Formula & System & Method & Remark & Result \\
\hline
TiN(111), with a full layer of O in the places of the next N, and H on one O in three & bis(acetylacetonato)dicarbonylruthenium adsorbed, 1.62 nm² cell & r2SCAN+rVV10 & - & shortest adsorbate–surface O–H distance (O of the adsorbate, H of the surface) 1.90 Å; maximum relative elongation of the molecule's Ru–O bonds on adsorption 3 %; q_Bader of the adsorbed molecule 0.06 e \\
hydroxylated monoclinic HfO2(-111) surface with 2.3 terminal and 2.3 bridging OH groups per nm² & MoCl5 adsorbed on a full inhibitor layer of aniline (bound by aniline + OH* → C6H6N* + H2O; 4.6 per nm²), 1.31 nm² periodic slab, gas held at 10 Pa & transition-state theory on r2SCAN+rVV10 & not checked against measurements; with estimated vibrations & log10 θ_eq of the intact molecule at 400 °C, neglecting reactions -8.5 \\
amorphous SiO2 surface bearing 4.1 OH groups per nm² & reaction O-H* + Ir(MeCp)(chd) → O-Ir(MeCp)(chd·H)* (Ir(MeCp)(chd) = (1,3-cyclohexadiene)(methylcyclopentadienyl)iridium) at a full inhibitor layer of (dimethylamino)trimethylsilane (bound by SiMe3(NMe2) + H* → SiC3H9* + C2H7N; 2.8 per nm²), 1.45 nm² periodic slab model & rev-vdW-DF2//r2SCAN+rVV10 & not checked against measurements; from a constrained structure, not a true saddle; one patch of a glass that a learned potential made; the slab has a lower form & E_TS relative to the separated reactants 5.05 eV; energy barrier with respect to the adsorbed state 5.59 eV; shift of the transition-state energy by the inhibitor, inhibited less uninhibited surface, each at its best site 5.08 eV \\
W(110), with half a layer of O in threefold hollows (2×1) & reaction MoCl5 → MoCl4* + Cl* at a full inhibitor layer of aniline (bound by aniline → C6H6N* + ½ H2; 3.5 per nm²), less one molecule per cell,, 1.70 nm² cell & optB88-vdW//r2SCAN+rVV10 & not checked against measurements; a structure isn't fully relaxed; its electronic state is in doubt & reaction energy from the separated reactants to the adsorbed products -1.96 eV \\
bare ruthenium(0001) & reaction [C4H7O]* + HfCp2Me2 → Me* + [C4H7O]Hf(C5H5)2Me* (HfCp2Me2 = bis(cyclopentadienyl)dimethylhafnium) at a full inhibitor layer of butanal (bound by butanal → C4H7O* + ½ H2; 3.8 per nm²), 1.57 nm² periodic slab model & r2SCAN+rVV10 & not checked against measurements & E_TS relative to the separated reactants 0.17 eV; energy barrier with respect to the adsorbed state 0.90 eV; reaction energy from the separated reactants to the adsorbed products -0.85 eV \\